Calculated properties

the gas-phase ion-pair formation e⁻ + Cr(CO)4(SMe2) → Cr(CO)3(SMe2)⁻ + CO⁺ + e⁻; PBE0-D3(BJ)//ωB97X-D3(BJ) (remark: not checked against measurements; the double hybrid and the other functionals disagree); thermochemical threshold at 0 K 14.72 eV
wurtzite AlN [P63mc], interstitial Al, net spin 0 μB at charge +3 and 1 μB at charge +2, in a metastable form at charge +2; HISS (remark: one charge is never the lowest (negative U); this method missed its lab check); (3+/2+) thermodynamic transition level above the valence band edge 4.33 eV; (3+/2+) thermodynamic transition level below the conduction band edge 2.29 eV
Ir_2 on W(110)-(2×1)-O (0.5 ML, threefold hollow sites), lowest-energy motif found, surface reactions not excluded; RPBE (remark: the same calculation in r2SCAN+rVV10 missed its lab check; it reacts with the surface, and a lower structure may well be missing); per-atom dissociation energy of the supported cluster into isolated adatoms 0.02 eV; energy per atom above the bulk-metal reference 0.47 eV; mean adsorption energy per atom relative to free atoms (positive = exothermic) 6.06 eV
amorphous oxide of In and Zn in the atomic ratio 2:1, Zn atom (bonded to 4 O at 1.92 to 2.04 Å), melt-quench model no. 5, without defects; HSE06 on r²SCAN geometries (remark: such values missed their lab check; a learned potential made the glass); ⁶⁷Zn quadrupolar coupling constant C_Q 18.3 MHz
zinc-blende AlAs [#216], As vacancy, net spin moment: 0 μB for charge +3, 1 μB for charge +2; DFT-HSE06 (remark: one charge is never the lowest (negative U); such barriers missed their lab check, and real ones can be far lower); hole capture barrier E$_b$ (classical, CCD, initial charge state q = +2) 0.01 eV; Marcus-theory energy barrier to hole capture, initial charge +2 0.00 eV
a-InGaZnO (In:Ga:Zn = 2:1:2), Zn atom (bonded to 4 O; 3.44 Å from the defect) at an O vacancy with one H 2.9 Å away (charge -1; as H on metal; the missing O was bonded to 2 Ga and 1 Zn; the metals nearest to the vacant site are In at 2.1 Å, In at 2.1 Å, Zn at 2.2 Å, Zn at 3.3 Å and Ga at 3.4 Å); HSE06 on r²SCAN geometries (remark: such values missed their lab check; a learned potential made the glass; it may ionize in a larger cell; metals trap two of the electrons, and in HSE06 such forms are almost never as stable as charge +1; includes a lasting rearrangement of the glass); ⁶⁷Zn quadrupolar coupling constant C_Q 35.5 MHz
InAs [#216], (111) biaxial tension, equal in-plane strains, zero out-of-plane normal stress; DFT-r2SCAN; interatomic distance of the most elongated In-As neighbor pair at 22% applied biaxial strain 3.097 Å; interatomic distance of the most elongated In-As neighbor pair at 24% applied biaxial strain 3.143 Å; interatomic distance of the most elongated In-As neighbor pair at 26% applied biaxial strain 3.189 Å
sapphire (Al$_2$O$_3$), pair made of Y incorporated on the Al sublattice and Y incorporated on the Al sublattice, charge +2, spin 1, about C1 symmetry, nucleus: Y with 8 O at 2.07 to 2.99 Å, part of the defect, 4.27 Å from the atom with the most spin; DD-PBE0 on HSE06 geometries; net spin within the atom's Voronoi cell 0.014 electrons
monoclinic Ga$_2$O$_3$, Gd incorporated on the Ga sublattice, neutral defects on octahedrally coordinated Ga sites at 1×10²⁰ cm⁻³, lattice constants a > c > b; PBEsol (partly with r²SCAN force constants) + T-matrix and Boltzmann transport (remark: the same calculation in r2SCAN missed its lab check); κ$_L$ along a at 300 K 9.27 W m-1 K-1; κ$_{ph}$ (∥ b, T = 300 K) 15.7 W m-1 K-1; lattice thermal conductivity perpendicular to the ab plane at 300 K 11.8 W m-1 K-1
aqueous cleavage of the Hf-N bond of Hf(NH2)3-NHHf(NH2)3 (a cluster model of a nitrogen-rich nitride of Hf) by HF2⁻, +3 explicit H₂O, c(etchant) = 1 mol/L, metal first coordinates the entering group, alternative to the most favorable path found; ωB97M-V/C-PCM//B3LYP-D4 (remark: this method missed its lab check; the metal has fewer neighbors than in many solids, so may react far more easily than its film; the metal may hold too few waters; ωB97M-V's barriers on metals are below measured ones; forms with a further bridge, which can be much lower, were left out); Δ‡G at 25 °C (greatest increase from the reactants or any preceding local minimum) 69.0 kJ mol⁻¹
Ge-terminated Si(001)-2×1, otherwise clean, reaction SbH* → Sb* + H* (decomposition of an adsorbed fragment; the group's H moves to a surface Ge atom that is bonded to its site) bridging neighbouring atoms of two dimers in one row (Ge and Ge), 2.36 nm² surface cell; rev-vdW-DF2//r²SCAN+rVV10 (remark: r2SCAN+rVV10 missed its lab check on barriers; a state with two lone dangling bonds may have a lower, spin-polarized form); E$_a$ 0.46 eV; ΔE‡_rev 0.75 eV
2×1-reconstructed Ge(001), otherwise H-terminated, reaction B2H6(g) → BH3* + BH3(g) (dissociative adsorption; one BH3 stays on the Ge atom) at the two atoms of one dimer (bare Ge and bare P), surface cell area 2.56 nm²; rev-vdW-DF2//r²SCAN+rVV10 (remark: not checked against measurements); energy of adsorption before reaction, with negative values for bound states -0.23 eV; reaction energy from separated reactants to separated products 1.21 eV; energy of reaction from isolated reactants to isolated products, at the best site identified 0.72 eV
gaseous isopropylamine (iPrNH2), N atom (bonded to 2 H and C), one molecule in free space; all-electron r²SCAN ΔSCF on r²SCAN+rVV10 geometries; E$_B$(N 1s) − E$_B$(N 1s of N bonded to 3 H in gas-phase NH$_3$) -0.83 eV
a-InGaZnO (In:Ga:Zn = 4:1:1), O atom (bonded to 2 In and 1 Ga at 1.82 to 2.22 Å), melt-quench model no. 7, without defects; DFT-r2SCAN (remark: such values missed their lab check; a learned potential made the glass); ¹⁷O C_Q 4.69 MHz; EFG tensor asymmetry 0.39
a-InGaZnO (In:Ga:Zn = 1:2:1), O atom (neighbours Ga at 1.86 Å (which has 5 O), Ga at 1.87 Å (4 O), Zn at 1.92 Å (4 O); 3.73 Å from the defect) at interstitial H (charge -1; as H on metal; nearest metals Zn at 1.6 Å, Ga at 1.9 Å, Ga at 3.0 Å, Ga at 3.1 Å and Ga at 3.2 Å); r²SCAN ΔSCF (remark: not checked against measurements; a learned potential made the glass; usually not the lowest form at this charge; without the cell's charged background, about 0.2 eV higher per unit of positive charge); E$_B$(O 1s) − ⟨E$_B$(O 1s, defect-free film)⟩ -0.49 eV
Mo single adatom on one-layer WS$_2$, 3% biaxial stretch; rev-vdW-DF2 (remark: the same calculation in r2SCAN+rVV10 missed its lab check on metal adatoms; the adatom is metastable, as it's lower once it enters or rearranges the surface); energy of adsorption from the free atom (negative for stable adsorption) -2.614 eV
thermal ALD of TiSi2 on Si-terminated C49-TiSi2(021) (axes a < c < b) from Ti(N(CH3)2)2Cl2, then Si2Cl6, then H2, doses: 10 Pa for 2 s then 100 Pa for 10 s then 100 Pa for 10 s, with 5 s purges; a mean-field microkinetic model on optB88-vdW//rev-vdW-DF2 (worse than guessing on published processes) (remark: this model missed its lab check; growth from the precursor alone may be false; the model has no sink for the precursor's carbon, so any that stays limits growth; no growth of TiSi2, with solid TiC favoured; that may be false, as this functional puts deposition too far uphill; the precursor alone deposits more if its residues can form a compound); net Si deposition per ALD cycle at 400 °C 0.14 atoms/nm²; net Ti deposition per ALD cycle at 400 °C 0.15 atoms/nm²
transition state in the aqueous oxidation of the Si-H bond of SiH(CH3)2-H (a cluster model of hydrogen-rich SiC or SiCO) by peracetic acid, 3 further explicit waters, etchant at 1 mol/L, one-step oxidation; at this point: Si-O forms, H-O forms, Si-H breaks, O-O breaks and 2 H transfers; B3LYP-D4/C-PCM; Si–H distance to the leaving group 1.585 Å; unsigned wavenumber of the imaginary mode 773 cm-1; forming Si–O bond distance 2.937 Å; angle between the incoming and leaving groups at the reaction center 9 °
clean InP(110), surface In atom (bonded to 3 P, and to 2 F of the adsorbate; 2.4 Å below the adsorbate-free surface's top heavy atom) beside reacted ClF3 (split into Cl (on In and P), 2 × F (on In) and F (on P)), 0.68 nm⁻² coverage; HSE06 ΔSCF on r²SCAN+rVV10 geometries (remark: its lab check passed, but had no case like this; other products may be lower); In 3d5/2 binding energy shift relative to the substrate peak 0.21 eV
β-phase Si$_3$N$_4$ (10-10) surface with areal densities of 4.5 NH$_2$/nm² and 4.5 NH/nm², band of the bend of NH bonded to Hf and Si (one mode per cell) at the reacting site after the step N-H* + Hf(NMe2)4 → N-Hf(NMe2)3* + HNMe2, 1.3 nm² supercell; r²SCAN+rVV10 (remark: such values missed their lab check in r2SCAN+rVV10; the product may have lower forms); wave number (harmonic) 1016 cm-1
HfO$_2$ [#29], N incorporated on the O sublattice, O sublattice position coordinated by 4 Hf atoms, mean separation 2.18 Å, total spin magnetization 0 μB (charge state +7), 1 μB (charge state +6); HISS (remark: it has rearranged away from the named sites; a lower electronic state was found; one charge is never the lowest (negative U); an unsure charge correction; a lower structure may be missing; such values missed their lab check); Franck–Condon shift d$_{FC}$ in charge state +7, from the geometry of charge state +6 3.13 eV; Franck–Condon shift d$_{FC}$ in charge state +6, from the geometry of charge state +7 4.11 eV
HCOOH* → CHOH* + O* on Ru(0001) precovered with 0.6 cymene nm⁻², 1.59 nm² cell, cymene: p-cymene; RPBE//rev-vdW-DF2; barrier height from the adsorbed reactant to the transition state 0.78 eV
homogeneous gas-phase protolytic reaction between SiI$_2$(OCH$_3$)$_2$ and HI producing SiI$_3$OCH$_3$ and CH$_3$OH; PW6B95-D3(BJ)//ωB97X-D3(BJ); enthalpy of reaction at 298 K 39.6 kJ mol⁻¹
F⁻-mediated splitting of SiF$_3$-N(CH$_3$)SiH$_3$ (SiCN model cluster) at its Si–N bond under aqueous conditions, 3 extra explicit H2O, [etchant] = 1 M, associative pathway; ωB97M-V/SMD//B3LYP-D4 (remark: this method missed its lab check; no saddle was found, so a constrained structure stands in for it); electronic energy of transition state 1 (silicon–fluorine bond formation) referenced to the infinitely separated reactants -28.3 kJ mol⁻¹
reaction Cu(P(CH3)3)(acac)* → Cu(acac)* + P(CH3)3* on Al/Cu-terminated θ-CuAl2(101), acac: acetylacetonate; rev-vdW-DF2 (remark: this method puts whole depositions too far uphill); energy change of the surface reaction, each species adsorbed on its own -0.62 eV
Co diffusion along the coincidence-site-lattice interface between Ru(0001) and N-terminated TiN(111), 16:13 surface unit cells, twist angle 13.9°, in-plane strain in TiN of 0.3% and 0.3%; DFT-r2SCAN (remark: this method missed its lab check; an idealized interface); segregation energy from the Ru lattice interior, most stable bulk site as reference (negative = stable segregation) -0.58 eV
amorphous InGaZnO4 with 6.9 OH per nm², band of the symmetric Si-Cl stretch of Cl bonded to Si (mixed with the Si-Si stretch of Si bonded to three Cl and Si; the highest in wavenumber of 3 such; one mode per cell) at the reacting site before the step O-H* + O-Si(SiCl3)Cl2* → (O)2Si(SiCl3)Cl* + HCl (earlier: Si2Cl6 binds at O-H and loses Cl as HCl; SiCl3 = trichlorosilyl), 1.2 nm² cell; DFT-PBEsol (remark: such values missed their lab check in r2SCAN+rVV10; one small patch, and a learned potential made the glass); wave number (harmonic) 593 cm-1
Ge(100)-(2×1), with one OH and one H on each dimer, and every OH on the same side of the row, etch step (*Ge)2(*GeH)Ge(OH) + HF(g) + HF(g) → (*Ge)2(*GeH)GeF + HF(g) + H2O(g) (HF replacing OH, with a second HF as the proton's relay), at the Ge that starts bonded to O at 1.80, Ge at 2.44, Ge at 2.45 and Ge at 2.52 Å, whose 1.80 Å bond breaks, 1.28 nm² cell; r²SCAN+rVV10 (remark: this method missed its lab check on barriers); ΔE‡ relative to the adsorbed reactants 0.62 eV; transition-state energy relative to the separated reactants -1.08 eV; backward barrier from the surface-bound products 0.25 eV; overall reaction barrier, taken as the greatest climb from any state to a later one on the energy profile including desorption 1.43 eV
Ru(EtCp)2 adsorbed on bare cubic TaN(100), distorted, associative (non-dissociative) adsorption at 0.65 nm⁻²; r²SCAN+rVV10 (remark: a lower magnetic state wasn't used; partly dissociated, with a bond stretched by over 18%; the thin slab distorts; the surface is metastable, as it has a lower form; a bond of the surface opens); Q$_{Bader}$(adsorbate), net -1.18 e; adsorption-induced work function change -0.17 eV
a-InGaZnO (In:Ga:Zn = 2:3:1), O atom (neighbours Ga at 1.84 Å (which has 4 O), Ga at 1.91 Å (5 O), In at 2.37 Å (5 O), In at 2.39 Å (6 O); 3.91 Å from the defect) at an O vacancy holding one H (charge -1; as H on metal; the missing O was bonded to 2 In, 1 Ga and 1 Zn; nearest metals In at 1.7 Å, Zn at 2.2 Å, Ga at 2.3 Å, In at 3.1 Å and Ga at 3.4 Å); HSE06 on r²SCAN geometries (remark: such values missed their lab check; a learned potential made the glass; it may ionize in a larger cell; metals trap two of the electrons, and in HSE06 such forms are almost never as stable as charge +1); ¹⁷O C_Q 2.71 MHz; EFG tensor asymmetry 0.46
interstitial-type O defect near the boundary of non-crystalline Al$_2$O$_3$ on non-crystalline InGaZn$_4$O$_7$, depth of 4.4 Å in amorphous Al$_2$O$_3$ from interface 1, 3 Al neighbor(s) in charge state +2, 4 Al neighbor(s) in charge state -2; HISS (remark: one site in one model; a metastable level in HSE06; the defect moves or rebonds away from this site; the same calculation in HSE06 missed its lab check); ε(0/-1) − E$_{VBM}$, a-InGaZn$_4$O$_7$ 2.97 eV
a-InGaZnO (In:Ga:Zn = 1:4:1), O atom (bonded to 1 In and 2 Ga; 3.11 Å from the defect) at interstitial H (charge +1; as a hydroxyl; nearest metals Ga at 2.3 Å, Ga at 2.4 Å, Ga at 2.7 Å, Ga at 3.0 Å and Ga at 3.0 Å); HSE06 on r²SCAN geometries (remark: such values missed their lab check; a learned potential made the glass); ¹⁷O C_Q 3.23 MHz